First-principles data

SrSnO3 (P21/c, No. 14) / r²SCAN / G 62.4 GPa / modulus of elasticity 160 GPa / Poisson ratio (ν) 0.28 / theoretical density 6.05 g/cc / bulk modulus 121 GPa / universal anisotropy 0.30; vs observed: SrSnO3 (orthorhombic, Pnma): density = 6.56 g/cm³ (powder, X-ray density)
VMo3Ga2C2 (P3m1, No. 156) / r²SCAN / ⟨μ_spin(V)⟩ including induced moments 0.49 μB
CuP3O9 (P212121) / r²SCAN / d_NN(P–O) 1.49 Å / d_NN(Cu–O) 1.92 Å
Ta2Co3Rh3 (Pmmm) / r²SCAN / D(E_F) 0.54 per eV per atom
Na2CdUCl8 (P2/m, No. 10) / r2SCAN+U / average Na Bader charge 0.89 e / average Cd Bader charge 1.23 e / average U Bader charge 2.46 e / average Cl Bader charge -0.68 e
Y4Mg3Ir2 (P2/m, No. 10) / r²SCAN / ω_p 3.18 eV / RMS Fermi velocity 3.70 ×10⁵ m/s / bulk resistivity × electron mean free path 19.0 ×10⁻¹⁶ Ω m² / ħω_p,min 3.01 eV / ω_p,max 3.44 eV / electrical resistivity times electron mean free path (ρ·λ) for transport along the best axis 17.3 ×10⁻¹⁶ Ω m²
Mn4Co7As6 (Im-3m) / r2SCAN with spin–orbit coupling / spin magnetization 1.27 T
Mg3[BPO4(OH)3]2·6H2O (P-1) / r2SCAN+rVV10 / ∂E_g/∂p 117 meV/GPa / calculated V(dE_g/dV) -6.57 eV / calculated logarithmic volume derivative of the minimum direct bandgap -7.39 eV / bulk modulus 56.2 GPa
NbNi6Al (P-6m2) / r²SCAN / nearest-neighbour Ni–Ni distance 2.44 Å / d_NN(Nb–Ni) 2.54 Å / d_NN(Ni–Al) 2.54 Å
TlCu2SnBr8 (P-1) / HSE / largest unsigned sphere-projected magnetic moment among copper sites 0.30 μB
Na2Co(PO4)F (P63/m, No. 176) / r2SCAN+U / d_NN(P–O) 1.53 Å / d_NN(Co–O) 2.01 Å / d_NN(Co–F) 2.14 Å / d_NN(Na–F) 2.31 Å / d_NN(Na–O) 2.33 Å
Rh2CuBi (Fm-3m) / r²SCAN / interband imaginary permittivity ε″ at 3 eV 15 / interband imaginary permittivity ε″ at 5 eV 9.9